Simulation summary

Compound; Symmetry; System; Method; Remark; Defect formation energy with E_F halfway between the VBM and CBM [eV]
ordered Cd0.25Zn0.75S; P-43m, cubic; antisite Zn on the Cd sublattice, at the chemical potential limit most favorable to the defect; r2SCAN with HSE06 band edges; Its formation energy is below zero at every Fermi level, so either the crystal takes up this defect in bulk, or a competing phase that would limit it isn't listed; -0.14